## LaMoO4 (I4_1/a)
DFT (PBEsol) results
density ρ: 5.96 g/cm³
signed distance to the hull of all other phases (positive above): 85 meV atom⁻¹

## monoclinic GaAlO3
r2SCAN+rVV10 results
formation energy: -2.75 eV per atom

## CoPd2 (Immm)
r2SCAN meta-GGA results
max. atomic moment: 2.28 μB
spontaneous magnetization: 0.77 T
absolute spin polarisation at the Fermi level: 59 %
energy of the lowest non-ferromagnetic order relative to the ferromagnetic state: 70 meV per magnetic atom

## Zr3Pd12Hg (P4/mmm)
r2SCAN meta-GGA results
density ρ: 11.32 g/cm³
signed distance to the hull of all other phases (positive above): -4 meV atom⁻¹
cohesive energy E_c: 4.88 eV per atom
Fermi-level density of states: 0.20 per eV per atom

## orthorhombic Cd2SnO4
DD-r2SCANH with spin-orbit coupling results
DD-r2SCANH minimum direct gap minus fundamental gap: 0.04 eV

## Al2IrO6 (P4_2/mnm)
r2SCAN meta-GGA results
density ρ: 6.67 g/cm³
signed distance to the hull of all other phases (positive above): 42 meV atom⁻¹
cohesive energy E_c: 5.62 eV per atom
Fermi-level density of states: 0.13 per eV per atom

## ZnTiTa2O8 (P2)
r2SCAN meta-GGA results
formation energy: -2.92 eV per atom

## Sr23CaHf4O32 (Cmmm), (001) slab
r2SCAN meta-GGA results
E_surf: 0.66 J m⁻²

## trigonal Cs3Sb2Br9 (P-3m1)
r2SCAN meta-GGA results
formation energy: -1.35 eV per atom

## FeAlO4 (P21/c)
r2SCAN meta-GGA results
net spin moment: 0.00 Bohr magnetons per atom

## Mg2Ag30F (P4/mmm), no spin
r2SCAN meta-GGA results
average volume per atom: 17.3 Å³ per atom

## purple plague (AuAl2) (Fm-3m), (111) slab
r2SCAN meta-GGA results
work function φ: 4.51 eV